Within HSE06 hybrid DFT, a complex of substitutional Ge and substitutional Mg (GeC–MgC) in diamond (C) (charge +1, spin 1/2, about Cs symmetry, nucleus: C with 4 C at 1.52 to 1.55 Å, 2.31 Å from the atom with the most spin, mean of 2 alike) is found to have a ¹³C hyperfine A-tensor eigenvalue closest to zero of 12.9 MHz, a ¹³C hyperfine principal value A_2 (intermediate in magnitude) of 13.1 MHz, an A(¹³C) principal value (largest in magnitude) of 28.7 MHz and a core contribution to A_iso(¹³C) of -5.23 MHz. A complex of a Ti atom occupying a Si lattice site and interstitial N (Ti_Si–N_i) in 4H-SiC [P6_3mc] (4H polytype, charge +2, spin 1/2, on the quasi-cubic site of Si, about Cs symmetry, nucleus: C with 3 Si at 1.85 to 1.87 Å and 1 Ti at 1.96 Å, 2.71 Å from the atom with the most spin, mean of 2 alike) was studied in HSE06 hybrid DFT, where its ¹³C hyperfine A-tensor eigenvalue closest to zero equals 7.04 MHz, its ¹³C hyperfine principal value A_2 (intermediate in magnitude) equals 7.46 MHz, its A(¹³C) principal value (largest in magnitude) equals 18.4 MHz and its core contribution to A_iso(¹³C) equals -3.43 MHz. A complex of a C atom occupying an O lattice site and a C atom occupying an O lattice site (CO–CO) in sapphire (Al2O3) (charge +1, spin 1/2, about C1 symmetry, nucleus: C with 1 C at 1.32 Å and 3 Al at 2.02 to 2.09 Å, part of the defect and with the most spin) was studied in HSE06 hybrid DFT, where its ¹³C hyperfine A-tensor eigenvalue closest to zero equals -18.2 MHz, its ¹³C hyperfine principal value A_2 (intermediate in magnitude) equals -22.2 MHz, its A(¹³C) principal value (largest in magnitude) equals 88.3 MHz and its core contribution to A_iso(¹³C) equals -38.1 MHz.